Relaxed structures from a DFT study of CH adsorbed on Ir(111) precovered with 5.8 CH per nm²

They can include metastable forms and reference structures, such as a clean host or a free molecule. Learned potentials proposed many of the starting structures, and made any amorphous part.

A slab (C6H6Ir96), relaxed in rev-vdW-DF2 with the first 64 atoms held:
108
Lattice="10.9144 0 0 -5.4572 9.4522 0 0 0 27.5" pbc="T T F"
Ir 1.364 0.788 6
Ir 4.093 0.788 6
Ir 6.822 0.788 6
Ir 9.55 0.788 6
Ir 0 3.151 6
Ir 2.729 3.151 6
Ir 5.457 3.151 6
Ir 8.186 3.151 6
Ir -1.364 5.514 6
Ir 1.364 5.514 6
Ir 4.093 5.514 6
Ir 6.822 5.514 6
Ir -2.729 7.877 6
Ir 0 7.877 6
Ir 2.729 7.877 6
Ir 5.457 7.877 6
Ir 0 0 8.228
Ir 2.729 0 8.228
Ir 5.457 0 8.228
Ir 8.186 0 8.228
Ir -1.364 2.363 8.228
Ir 1.364 2.363 8.228
Ir 4.093 2.363 8.228
Ir 6.822 2.363 8.228
Ir -2.729 4.726 8.228
Ir 0 4.726 8.228
Ir 2.729 4.726 8.228
Ir 5.457 4.726 8.228
Ir -4.093 7.089 8.228
Ir -1.364 7.089 8.228
Ir 1.364 7.089 8.228
Ir 4.093 7.089 8.228
Ir 0 1.575 10.456
Ir 2.729 1.575 10.456
Ir 5.457 1.575 10.456
Ir 8.186 1.575 10.456
Ir -1.364 3.938 10.456
Ir 1.364 3.938 10.456
Ir 4.093 3.938 10.456
Ir 6.822 3.938 10.456
Ir -2.729 6.301 10.456
Ir 0 6.301 10.456
Ir 2.729 6.301 10.456
Ir 5.457 6.301 10.456
Ir -4.093 8.665 10.456
Ir -1.364 8.665 10.456
Ir 1.364 8.665 10.456
Ir 4.093 8.665 10.456
Ir 1.364 0.788 12.684
Ir 4.093 0.788 12.684
Ir 6.822 0.788 12.684
Ir 9.55 0.788 12.684
Ir 0 3.151 12.684
Ir 2.729 3.151 12.684
Ir 5.457 3.151 12.684
Ir 8.186 3.151 12.684
Ir -1.364 5.514 12.684
Ir 1.364 5.514 12.684
Ir 4.093 5.514 12.684
Ir 6.822 5.514 12.684
Ir -2.729 7.877 12.684
Ir 0 7.877 12.684
Ir 2.729 7.877 12.684
Ir 5.457 7.877 12.684
Ir 2.724 0.008 14.897
Ir 8.185 0.001 14.91
Ir -1.36 2.356 14.908
Ir 1.375 2.358 14.871
Ir 4.107 2.361 14.9
Ir 6.837 2.361 14.915
Ir -2.724 4.729 14.882
Ir 0.003 4.715 14.897
Ir 2.735 4.724 14.921
Ir 5.46 4.729 14.868
Ir -1.343 7.09 14.902
Ir 1.368 7.085 14.87
Ir 4.094 7.09 14.896
Ir 6.823 7.072 14.9
Ir -5.45 9.446 14.885
Ir -0.004 9.448 14.881
Ir 2.766 1.584 17.146
Ir 5.467 1.573 17.148
Ir 8.202 1.565 17.062
Ir 0.016 6.265 17.145
Ir 5.443 6.308 17.148
Ir 4.106 8.65 17.148
Ir -1.342 3.933 17.152
Ir 1.372 3.929 17.152
Ir 4.106 3.929 17.155
Ir -2.686 6.349 17.167
Ir 2.746 6.298 17.15
Ir -4.049 8.604 17.174
Ir -1.418 8.656 17.172
Ir -0.018 1.582 17.268
Ir 6.84 3.903 17.262
Ir 1.397 8.676 17.264
C 5.385 0.036 18.424
C 1.45 2.393 18.428
C -2.636 4.771 18.424
C 5.405 4.76 18.428
C 1.378 7.002 18.425
C 5.472 9.351 18.427
H 5.335 0.045 19.521
H 1.517 2.392 19.525
H -2.602 4.808 19.521
H 5.375 4.816 19.524
H 1.348 6.945 19.522
H 5.492 9.302 19.523

A slab (C6H6Ir96), relaxed in rev-vdW-DF2 with the first 64 atoms held:
108
Lattice="10.9144 0 0 -5.4572 9.4522 0 0 0 27.5" pbc="T T F"
Ir 1.364 0.788 6
Ir 4.093 0.788 6
Ir 6.822 0.788 6
Ir 9.55 0.788 6
Ir 0 3.151 6
Ir 2.729 3.151 6
Ir 5.457 3.151 6
Ir 8.186 3.151 6
Ir -1.364 5.514 6
Ir 1.364 5.514 6
Ir 4.093 5.514 6
Ir 6.822 5.514 6
Ir -2.729 7.877 6
Ir 0 7.877 6
Ir 2.729 7.877 6
Ir 5.457 7.877 6
Ir 0 0 8.228
Ir 2.729 0 8.228
Ir 5.457 0 8.228
Ir 8.186 0 8.228
Ir -1.364 2.363 8.228
Ir 1.364 2.363 8.228
Ir 4.093 2.363 8.228
Ir 6.822 2.363 8.228
Ir -2.729 4.726 8.228
Ir 0 4.726 8.228
Ir 2.729 4.726 8.228
Ir 5.457 4.726 8.228
Ir -4.093 7.089 8.228
Ir -1.364 7.089 8.228
Ir 1.364 7.089 8.228
Ir 4.093 7.089 8.228
Ir 0 1.575 10.456
Ir 2.729 1.575 10.456
Ir 5.457 1.575 10.456
Ir 8.186 1.575 10.456
Ir -1.364 3.938 10.456
Ir 1.364 3.938 10.456
Ir 4.093 3.938 10.456
Ir 6.822 3.938 10.456
Ir -2.729 6.301 10.456
Ir 0 6.301 10.456
Ir 2.729 6.301 10.456
Ir 5.457 6.301 10.456
Ir -4.093 8.665 10.456
Ir -1.364 8.665 10.456
Ir 1.364 8.665 10.456
Ir 4.093 8.665 10.456
Ir 1.364 0.788 12.684
Ir 4.093 0.788 12.684
Ir 6.822 0.788 12.684
Ir 9.55 0.788 12.684
Ir 0 3.151 12.684
Ir 2.729 3.151 12.684
Ir 5.457 3.151 12.684
Ir 8.186 3.151 12.684
Ir -1.364 5.514 12.684
Ir 1.364 5.514 12.684
Ir 4.093 5.514 12.684
Ir 6.822 5.514 12.684
Ir -2.729 7.877 12.684
Ir 0 7.877 12.684
Ir 2.729 7.877 12.684
Ir 5.457 7.877 12.684
Ir -0.001 0.002 14.878
Ir 8.184 0.009 14.89
Ir -1.351 2.361 14.909
Ir 1.367 2.362 14.902
Ir 4.086 2.365 14.907
Ir 6.833 2.366 14.864
Ir -2.72 4.726 14.922
Ir 0.004 4.724 14.874
Ir 2.73 4.722 14.876
Ir 5.462 4.716 14.895
Ir -4.09 7.085 14.874
Ir -1.376 7.079 14.88
Ir 1.365 7.069 14.885
Ir 4.119 7.088 14.908
Ir -2.733 9.448 14.925
Ir 0.003 9.451 14.909
Ir 0.017 1.58 17.14
Ir 8.192 1.575 17.148
Ir -1.352 3.939 17.144
Ir 6.823 3.918 17.148
Ir 4.105 3.97 17.145
Ir -2.71 6.308 17.146
Ir 5.478 6.261 17.145
Ir 1.411 8.594 17.079
Ir 2.771 1.554 17.169
Ir 1.376 3.913 17.242
Ir -0.018 6.376 17.16
Ir 2.759 6.36 17.168
Ir -4.093 8.664 17.245
Ir -1.306 8.677 17.188
Ir 4.029 8.671 17.174
Ir 5.459 1.571 17.255
C 10.839 0.043 18.421
C 6.891 2.381 18.445
C -0.062 4.79 18.406
C 2.81 4.784 18.417
C 6.832 7.007 18.424
C 4.072 0.761 18.489
H 10.791 0.049 19.518
H 6.954 2.414 19.54
H -0.087 4.841 19.502
H 2.842 4.826 19.514
H 6.807 6.954 19.521
H 4.026 0.738 19.585

A slab (C6H6Ir96), relaxed in rev-vdW-DF2 with the first 64 atoms held:
108
Lattice="10.9144 0 0 -5.4572 9.4522 0 0 0 27.5" pbc="T T F"
Ir 1.364 0.788 6
Ir 4.093 0.788 6
Ir 6.822 0.788 6
Ir 9.55 0.788 6
Ir 0 3.151 6
Ir 2.729 3.151 6
Ir 5.457 3.151 6
Ir 8.186 3.151 6
Ir -1.364 5.514 6
Ir 1.364 5.514 6
Ir 4.093 5.514 6
Ir 6.822 5.514 6
Ir -2.729 7.877 6
Ir 0 7.877 6
Ir 2.729 7.877 6
Ir 5.457 7.877 6
Ir 0 0 8.228
Ir 2.729 0 8.228
Ir 5.457 0 8.228
Ir 8.186 0 8.228
Ir -1.364 2.363 8.228
Ir 1.364 2.363 8.228
Ir 4.093 2.363 8.228
Ir 6.822 2.363 8.228
Ir -2.729 4.726 8.228
Ir 0 4.726 8.228
Ir 2.729 4.726 8.228
Ir 5.457 4.726 8.228
Ir -4.093 7.089 8.228
Ir -1.364 7.089 8.228
Ir 1.364 7.089 8.228
Ir 4.093 7.089 8.228
Ir 0 1.575 10.456
Ir 2.729 1.575 10.456
Ir 5.457 1.575 10.456
Ir 8.186 1.575 10.456
Ir -1.364 3.938 10.456
Ir 1.364 3.938 10.456
Ir 4.093 3.938 10.456
Ir 6.822 3.938 10.456
Ir -2.729 6.301 10.456
Ir 0 6.301 10.456
Ir 2.729 6.301 10.456
Ir 5.457 6.301 10.456
Ir -4.093 8.665 10.456
Ir -1.364 8.665 10.456
Ir 1.364 8.665 10.456
Ir 4.093 8.665 10.456
Ir 1.364 0.788 12.684
Ir 4.093 0.788 12.684
Ir 6.822 0.788 12.684
Ir 9.55 0.788 12.684
Ir 0 3.151 12.684
Ir 2.729 3.151 12.684
Ir 5.457 3.151 12.684
Ir 8.186 3.151 12.684
Ir -1.364 5.514 12.684
Ir 1.364 5.514 12.684
Ir 4.093 5.514 12.684
Ir 6.822 5.514 12.684
Ir -2.729 7.877 12.684
Ir 0 7.877 12.684
Ir 2.729 7.877 12.684
Ir 5.457 7.877 12.684
Ir 2.727 0.007 14.903
Ir 6.841 2.346 14.901
Ir -1.357 2.36 14.917
Ir 1.373 2.361 14.872
Ir 4.094 2.352 14.88
Ir -2.725 4.73 14.883
Ir 0 4.721 14.881
Ir 2.735 4.72 14.934
Ir 5.463 4.731 14.895
Ir -4.086 7.086 14.875
Ir -1.343 7.086 14.913
Ir 1.357 7.087 14.874
Ir 4.1 7.09 14.917
Ir -5.45 9.446 14.888
Ir -0.003 9.444 14.89
Ir 2.724 9.447 14.9
Ir 2.768 1.594 17.142
Ir 8.196 1.556 17.056
Ir -1.337 3.946 17.146
Ir 0.038 6.271 17.139
Ir 4.104 8.69 17.148
Ir 5.46 1.633 17.16
Ir 1.335 3.915 17.15
Ir 4.145 3.938 17.191
Ir 6.829 3.894 17.172
Ir -2.72 6.342 17.163
Ir 5.451 6.285 17.176
Ir -4.054 8.599 17.169
Ir -1.419 8.655 17.162
Ir 1.399 8.669 17.25
Ir -0.015 1.579 17.275
Ir 2.766 6.28 17.25
C 5.382 0.059 18.398
C 1.454 2.394 18.433
C -2.717 4.727 18.383
C 5.477 9.349 18.434
C 4.166 5.478 18.489
C 1.342 7.032 18.465
H 5.333 0.06 19.494
H 1.525 2.391 19.529
H -2.706 4.719 19.481
H 5.502 9.297 19.531
H 4.207 5.464 19.585
H 1.26 7.02 19.56

A slab (C6H6Ir96), relaxed in rev-vdW-DF2 with the first 64 atoms held:
108
Lattice="10.9144 0 0 -5.4572 9.4522 0 0 0 27.5" pbc="T T F"
Ir 1.364 0.788 6
Ir 4.093 0.788 6
Ir 6.822 0.788 6
Ir 9.55 0.788 6
Ir 0 3.151 6
Ir 2.729 3.151 6
Ir 5.457 3.151 6
Ir 8.186 3.151 6
Ir -1.364 5.514 6
Ir 1.364 5.514 6
Ir 4.093 5.514 6
Ir 6.822 5.514 6
Ir -2.729 7.877 6
Ir 0 7.877 6
Ir 2.729 7.877 6
Ir 5.457 7.877 6
Ir 0 0 8.228
Ir 2.729 0 8.228
Ir 5.457 0 8.228
Ir 8.186 0 8.228
Ir -1.364 2.363 8.228
Ir 1.364 2.363 8.228
Ir 4.093 2.363 8.228
Ir 6.822 2.363 8.228
Ir -2.729 4.726 8.228
Ir 0 4.726 8.228
Ir 2.729 4.726 8.228
Ir 5.457 4.726 8.228
Ir -4.093 7.089 8.228
Ir -1.364 7.089 8.228
Ir 1.364 7.089 8.228
Ir 4.093 7.089 8.228
Ir 0 1.575 10.456
Ir 2.729 1.575 10.456
Ir 5.457 1.575 10.456
Ir 8.186 1.575 10.456
Ir -1.364 3.938 10.456
Ir 1.364 3.938 10.456
Ir 4.093 3.938 10.456
Ir 6.822 3.938 10.456
Ir -2.729 6.301 10.456
Ir 0 6.301 10.456
Ir 2.729 6.301 10.456
Ir 5.457 6.301 10.456
Ir -4.093 8.665 10.456
Ir -1.364 8.665 10.456
Ir 1.364 8.665 10.456
Ir 4.093 8.665 10.456
Ir 1.364 0.788 12.684
Ir 4.093 0.788 12.684
Ir 6.822 0.788 12.684
Ir 9.55 0.788 12.684
Ir 0 3.151 12.684
Ir 2.729 3.151 12.684
Ir 5.457 3.151 12.684
Ir 8.186 3.151 12.684
Ir -1.364 5.514 12.684
Ir 1.364 5.514 12.684
Ir 4.093 5.514 12.684
Ir 6.822 5.514 12.684
Ir -2.729 7.877 12.684
Ir 0 7.877 12.684
Ir 2.729 7.877 12.684
Ir 5.457 7.877 12.684
Ir 2.721 0.004 14.885
Ir 1.367 2.361 14.877
Ir 4.1 2.369 14.877
Ir 6.832 2.359 14.883
Ir 9.548 2.364 14.928
Ir -2.72 4.719 14.883
Ir 0.005 4.721 14.882
Ir 2.732 4.718 14.924
Ir 5.467 4.721 14.916
Ir -1.356 7.087 14.911
Ir 1.363 7.09 14.866
Ir 4.101 7.09 14.924
Ir 6.82 7.079 14.877
Ir 0.006 9.446 14.912
Ir -5.454 9.451 14.877
Ir 2.735 9.451 14.882
Ir 8.187 1.524 17.138
Ir 1.342 3.907 17.145
Ir -1.32 3.963 17.138
Ir 0.022 6.29 17.148
Ir -1.399 8.684 17.078
Ir 1.386 8.65 17.148
Ir 4.108 8.7 17.146
Ir 5.429 1.539 17.164
Ir 2.806 1.562 17.162
Ir 6.839 3.928 17.245
Ir 4.108 3.957 17.176
Ir -2.711 6.343 17.164
Ir 5.448 6.279 17.176
Ir -4.043 8.604 17.162
Ir -0.005 1.578 17.266
Ir 2.757 6.285 17.254
C 6.821 2.264 18.417
C 1.473 2.386 18.425
C -2.644 4.774 18.417
C 1.326 7.111 18.436
C 5.491 9.347 18.425
C 4.147 5.482 18.49
H 6.859 2.217 19.513
H 1.536 2.387 19.521
H -2.584 4.766 19.513
H 1.266 7.146 19.532
H 5.522 9.291 19.522
H 4.192 5.456 19.586
